Calculations on triclinic C₁₇H₂₂O₅S (space group P1) (at a pressure of 1.5 GPa) with LDA (remark: doubtful) yield a hole mass (harmonic mean over directions) of 4.837 m_e. Calculations on rhombohedral Cd₃HgZn₄Se₈ (space group R3m) with r²SCAN yield a hole mass (harmonic mean over directions) of 0.301 m_e. With LAK, we obtain for Tl2NbO3F (space group I4mm) a hole mass (harmonic mean over directions) of 1.728 m_e. With GFN1-xTB (tight binding), we obtain for 36H-SiC (+4.5% shear deformation between [0001] and [112̄0]) (remark: doubtful: the result may have an error that comes from the set-up or the analysis) a hole mass (harmonic mean over directions) of 1.686 m_e. In the lab, unstrained SiC (phase not stated) shows a hole mass of 1 m_e (mean value). Calculations on alpha-HgS (at a pressure of 1 GPa) with optPBE-vdW yield a hole mass (harmonic mean over directions) of 1.270 m_e. Calculations on Mg3HgS4 (space group Pmm2) with GGA-PBEsol (remark: doubtful) yield a hole mass (harmonic mean over directions) of 0.854 m_e. With TASK, we obtain for orthorhombic Al₄GaNP₄ (space group Imm2) (under uniaxial strain of -2% in the [001] direction) a hole mass (harmonic mean over directions) of 0.457 m_e. Calculations on tetragonal Pb₅S₂SeTe₂ (space group I4mm) (+3% (110) biaxial strain) with GGA-PBEsol (remark: doubtful) yield a hole mass (harmonic mean over directions) of 0.229 m_e. Calculations on cubic H₈N₂ClF (space group F4̄3m) (at a pressure of 7.5 GPa) with r²SCAN yield a hole mass (harmonic mean over directions) of 1.480 m_e. With GGA-PBEsol, we obtain for rhombohedral In₄Al₃P₆As (space group R3m) a hole mass (harmonic mean over directions) of 0.240 m_e. With vdW-DF-C09, we obtain for monoclinic K₃GaH₂F₄ (space group C2/m) (remark: doubtful) a hole mass (harmonic mean over directions) of 2.683 m_e. With GGA-PBEsol, we obtain for Au3Cu3P2S8 (space group P1) (on the lattice of Ag3Cu3P2S8) (remark: doubtful) a hole mass (harmonic mean over directions) of 0.766 m_e. With HSE, we obtain for KGaTe2 (space group Cccm) (remark: doubtful) a hole mass (harmonic mean over directions) of 0.866 m_e. Calculations on K2SI3Br3 (space group Fmm2) (+2.4% biaxial strain in the (001) plane) with GGA-PBEsol (remark: doubtful) yield a hole mass (harmonic mean over directions) of 0.741 m_e. Calculations on monoclinic InSbF₆ (space group C2/m) (under uniaxial strain of -3% in the [100] direction) with LDA yield a hole mass (harmonic mean over directions) of 1.112 m_e. With BLYP+D3(BJ), we obtain for monoclinic Ba₄Zn₂PNAs₂ (space group Pm) (-1.5% biaxial strain parallel to (001), zero out-of-plane strain) a hole mass (harmonic mean over directions) of 0.277 m_e. With rVV10, we obtain for rhombohedral COTe (space group R3m) (under uniaxial strain of +2% in the [112̄0] direction) (remark: doubtful) a hole mass (harmonic mean over directions) of 1.419 m_e. Calculations on a sheet of Sb2SeS2 with LAK yield a hole mass (harmonic mean over directions) of 0.892 m_e. Calculations on hexagonal SiO₂ (space group P6₃22) (under uniaxial strain of -0.8% in the [0001] direction) with HSE (remark: doubtful) yield a hole mass (harmonic mean over directions) of 1.575 m_e. With GGA-PBEsol, we obtain for C6H14N2O10 (space group P-1) (remark: doubtful) a hole mass (harmonic mean over directions) of 2.839 m_e. Calculations on monoclinic Ba₃In₂P₄ (space group C2/c) with r²SCAN yield a hole mass (harmonic mean over directions) of 0.437 m_e. With optB88-vdW, we obtain for GaBP2 (space group P-4m2) a hole mass (harmonic mean over directions) of 0.253 m_e, a shear modulus (Hill average) of 78.69 GPa, a Young's modulus (Hill average) of 188.5 GPa, an elastic constant C11 of 216.1 GPa and an elastic constant C12 of 26.67 GPa. Calculations on Zn2Hg2SSe3 (space group R3m) with mBJ yield a hole mass (harmonic mean over directions) of 0.336 m_e. Calculations on AgAsF4 (space group P4/mmm) with LDA (remark: doubtful) yield a hole mass (harmonic mean over directions) of 6.122 m_e. Calculations on NaK3ZrSe2S2 (space group Cmm2) with r²SCAN (remark: doubtful) yield a hole mass (harmonic mean over directions) of 4.297 m_e. With r²SCAN, we obtain for Mg4SiGe3P2As6 (space group P1) (+0.75% uniaxial strain along [001]) a hole mass (harmonic mean over directions) of 0.248 m_e, an energy relative to the unstrained cell of 0.299 meV/atom and a uniaxial stress, positive in tension of 0.561 GPa. With r²SCAN, we obtain for orthorhombic K₃AgH₄ (space group Imm2) (remark: doubtful) a hole mass (harmonic mean over directions) of 1.477 m_e. With EV93, we obtain for orthorhombic MgTiO₃ (space group Cmcm) a hole mass (harmonic mean over directions) of 0.815 m_e. With HSE06+D3, we obtain for monoclinic Si₂H₆Zn (space group P2₁/c) (remark: doubtful) a hole mass (harmonic mean over directions) of 1.497 m_e. With rVV10, we obtain for triclinic C₄Br₄S₃ (space group P1̄) (remark: doubtful) a hole mass (harmonic mean over directions) of 2.632 m_e. With OFR2, we obtain for Mg2Cu4SiGeS6Se2 (space group Cm) (at 15 GPa) a hole mass (harmonic mean over directions) of 0.595 m_e. Calculations on monoclinic La₂TaNbO₈ (space group C2) (+1.6% biaxial strain parallel to (100), zero out-of-plane strain) with TASK (remark: doubtful) yield a hole mass (harmonic mean over directions) of 1.812 m_e.